First-principles data

formula  space group  functional  remark  result
monoclinic lithium strontium yttrium selenide LiSrYSe3  C2/m  HSE06  -  computed minimum direct energy gap 2.39 eV; computed electronic band gap E_g with SOC included 2.05 eV
rhombohedral sodium thallium lead bromide NaTlPb2Br6  R3  HSE06  -  computed minimum direct energy gap 3.46 eV; computed electronic band gap E_g with SOC included 2.35 eV; computed minimum vertical band gap in the presence of SOC 2.36 eV
triclinic Cl1 O4 Tm1 W1  P-1  HSE06  4f levels left out  computed minimum direct energy gap 5.01 eV; computed electronic band gap E_g with SOC included 4.68 eV; computed minimum vertical band gap in the presence of SOC 4.95 eV
monoclinic Zn(TFSI)2  P21/c  HSE06  -  computed minimum direct energy gap 7.66 eV; computed electronic band gap E_g with SOC included 7.63 eV